Computed values

Within PET-OMAD-S (machine-learned potential), P2Se3 (P2_1/m) (remark: without LO-TO splitting) is found to have a top zone-centre optical mode of 357 cm^-1. Within r²SCAN, the W-Cu compound WCu (P4/mmm) (on the lattice of WIr) is found to have a room-temperature resistivity of 20.0 μΩ-cm. ZrTiPd2Cu2In2 (P-4m2) was studied in r²SCAN+SOC, where its calculated energy band gap equals 0.00 eV. Within GGA-PBEsol, Mg2Zn3Se4Te (Imm2) (at 6 GPa) is found to have a calculated lowest direct bandgap of 1.535 eV.